Simulation summary

Calculations on SrMg<sub>11</sub>Zn (C2/m) with r²SCAN yield a formation energy of -0.05 eV atom⁻¹.

With r²SCAN+U, we obtain for AgCuAlF6 (C2/c) a formation energy of -2.58 eV atom⁻¹.

With r²SCAN, we obtain for La<sub>3</sub>Ag<sub>2</sub>In (P-3m1) a formation energy of -0.39 eV atom⁻¹.

Calculations on Ba8AuAs5 (I-4) with r²SCAN+rVV10 yield a formation energy of -1.32 eV atom⁻¹.

With r²SCAN, we obtain for SrLa<sub>2</sub>Ni (C2/m) a formation energy of -0.08 eV atom⁻¹.

With r²SCAN+rVV10, we obtain for Rb<sub>2</sub>SrMgBi<sub>2</sub> (Pmc2<sub>1</sub>) a formation energy of -0.73 eV atom⁻¹.

With r²SCAN+U+rVV10, we obtain for Cu3(SeO3)2F2 (C2/m) a formation energy of -1.05 eV atom⁻¹.

With r²SCAN, we obtain for Mn<sub>2</sub>Pt<sub>9</sub>Sb (P4/mmm) a formation energy of -0.41 eV atom⁻¹.

Calculations on K3SmSi2O7 (P63/mcm) with r²SCAN yield a formation energy of -2.92 eV atom⁻¹.

Calculations on Ca<sub>2</sub>NiIO<sub>6</sub> (P2<sub>1</sub>/c) with r²SCAN+U yield a formation energy of -1.81 eV atom⁻¹.

With r²SCAN+rVV10, we obtain for Fr<sub>5</sub>NbO<sub>4</sub>F<sub>2</sub> (Amm2) a formation energy of -2.49 eV atom⁻¹.

Calculations on Y2Te3 (R-3) with r²SCAN+rVV10 yield a formation energy of -1.66 eV atom⁻¹.

With r²SCAN, we obtain for La<sub>2</sub>ScZrAs<sub>4</sub> (P2/m) a formation energy of -1.62 eV atom⁻¹.

With r²SCAN, we obtain for Ba<sub>6</sub>Mg<sub>5</sub>In (Immm) a formation energy of -0.14 eV atom⁻¹.

With r²SCAN, we obtain for CaLaNi<sub>4</sub>In<sub>2</sub> (Pmm2) a formation energy of -0.35 eV atom⁻¹.

Calculations on La<sub>2</sub>Y<sub>3</sub>Ni<sub>2</sub> (C2/m) with r²SCAN yield a formation energy of -0.19 eV atom⁻¹.

Calculations on Na<sub>2</sub>AgUS<sub>4</sub> (P2/m) with r²SCAN yield a formation energy of -1.29 eV atom⁻¹.

With r²SCAN+rVV10, we obtain for TlOsCl<sub>5</sub> (P-1) a formation energy of -0.84 eV atom⁻¹.

With r²SCAN, we obtain for TaVMoIr (F-43m) a formation energy of -0.39 eV atom⁻¹.

Calculations on LaPd<sub>9</sub>In<sub>2</sub> (P4/mmm) with r²SCAN yield a formation energy of -0.58 eV atom⁻¹.

Calculations on ScMg5 (C2/m) with r²SCAN yield a formation energy of 0.00 eV atom⁻¹.

Calculations on Ba<sub>2</sub>FeV<sub>2</sub>O<sub>9</sub> (P2<sub>1</sub>/m) with r²SCAN+U yield a formation energy of -2.58 eV atom⁻¹.

With r²SCAN+U, we obtain for Th3PuO8 (R-3m) a formation energy of -4.12 eV atom⁻¹.

With r²SCAN+U, we obtain for SrMnO4 (P21/c) a formation energy of -2.02 eV atom⁻¹.